Calculated properties

crystal & case & functional & remark & mean optical dielectric constant \\
\hline
tetragonal (P42/nmc) HfO2 with Y on 12.5% of the cation sites, Ge on 6.25% of the cation sites and compensating vacancies on 3.12% of the O sites & stress-free, one quasi-random Hf26Y4Ge2O62 cell & r²SCAN & not checked against measurements; the tetragonal cell is distorted, and is tetragonal only on average & 4.56 \\